Computed values

crystal  space group  system  expt.  method  result
magnesium iron oxide (MgFeO₂)  C2/c, no. 15  -  -  r2SCAN+U  density 4.75 g/cm³
KBC₇  P6̄m2, no. 187  spin-restricted  -  r²SCAN  density 1.89 g/cm³; cohesive energy 6.83 eV/atom
platinum(II,IV) oxide  Pm3̄n, no. 223  -  Pt3O4 (cubic): density 12.3 g/cm³  GGA-PBEsol  density 12.45 g/cm³; states at Fermi level 0.58 per eV per atom
cesium gold chloride (CsAuCl₃)  C2/m, no. 12  -  -  r2SCAN+rVV10  density 4.77 g/cm³; energy above competing phases 49 meV/atom; cohesive energy 2.98 eV/atom
potassium platinum arsenide (KPtAs)  P6₃/mmc, no. 194  -  -  r²SCAN  density 6.59 g/cm³; energy above competing phases 14 meV/atom; cohesive energy 3.65 eV/atom; states at Fermi level 0.74 per eV per atom
Ca₃AsN  Pm3̄m, no. 221  -  -  r²SCAN  density 3.26 g/cm³; energy above competing phases 6 meV/atom; cohesive energy 4.07 eV/atom
Eu₃SiO  Pm3̄m, no. 221  -  -  r²SCAN  density 7.10 g/cm³; energy above competing phases 14 meV/atom; cohesive energy 4.35 eV/atom; states at Fermi level 0.50 per eV per atom
trimanganese silicide  I4/mmm, no. 139  -  Mn3Si (low temperature form, Fm-3m): density 6.71 g/cm³ (pycnometry)  r²SCAN  density 6.66 g/cm³; energy above competing phases -31 meV/atom; cohesive energy 3.87 eV/atom; states at Fermi level 0.40 per eV per atom
Na-Zn-Bi compound Na₃Zn₂Bi₃  Cmcm, no. 63  -  -  DFT-LDA  density 6.64 g/cm³; states at Fermi level 0.142 per eV per atom
cesium mercury chloride (CsHgCl₃)  P4/mmm, no. 123  -  -  r2SCAN+rVV10  density 4.94 g/cm³; energy above competing phases 18 meV/atom; cohesive energy 2.58 eV/atom
Na₄CO₄  I4̄2m, no. 121  -  -  r²SCAN  density 2.17 g/cm³; energy above competing phases 150 meV/atom; cohesive energy 4.14 eV/atom
barium iron chromium oxide (Ba₂Fe₄Cr₂O₁₁)  C2, no. 5  -  -  r2SCAN+U  density 4.82 g/cm³; energy above competing phases 22 meV/atom
rhenium tetrafluoride  P1̄, no. 2  -  ReF4 (tetragonal): density 7.49 g/cm³ (298 K)  r²SCAN  density 5.90 g/cm³; cohesive energy 4.43 eV/atom
Bi₂OCl₂F₂  P1̄, no. 2  -  -  r2SCAN+rVV10  density 6.61 g/cm³; cohesive energy 3.61 eV/atom
GdBrCl  P6₃mc, no. 186  -  -  r2SCAN+rVV10  density 5.41 g/cm³; cohesive energy 4.56 eV/atom
Mn-Pd-Au compound Mn₂PdAu₂  I4/mmm, no. 139  -  -  r²SCAN  density 12.57 g/cm³; energy above competing phases 28 meV/atom; cohesive energy 3.85 eV/atom; states at Fermi level 0.35 per eV per atom
Y-Fe-Co compound Y₆Fe₁₆Co₇  Fm3̄m, no. 225  -  -  r²SCAN  density 7.08 g/cm³; energy above competing phases 23 meV/atom; cohesive energy 4.67 eV/atom; states at Fermi level 0.56 per eV per atom
Fe9MoO16  P3m1  -  -  r2SCAN+U  density 4.98 g/cm³
Na2Fe3O6  C2/m  -  -  r2SCAN+U  density 4.07 g/cm³; energy above competing phases 44 meV/atom
potassium iridium sulfide (KIr₂S₄)  P2/m, no. 10  spin-restricted  -  GGA-PBE  density 5.62 g/cm³; cohesive energy 4.54 eV/atom; states at Fermi level 0.87 per eV per atom
beryllium chromium oxide (BeCr₂O₇)  I4̄, no. 82  -  -  r2SCAN+U  density 1.71 g/cm³; energy above competing phases 73 meV/atom
copper nickel oxide (CuNiO₂)  C2/m, no. 12  -  -  r2SCAN+U  density 6.74 g/cm³; energy above competing phases 62 meV/atom
LuYCl6  R-3  -  -  r2SCAN+rVV10  density 3.71 g/cm³; cohesive energy 4.74 eV/atom
KPt(PO₄)₂  C2/m, no. 12  -  -  r²SCAN  density 4.28 g/cm³; energy above competing phases 46 meV/atom; cohesive energy 4.79 eV/atom; states at Fermi level 0.23 per eV per atom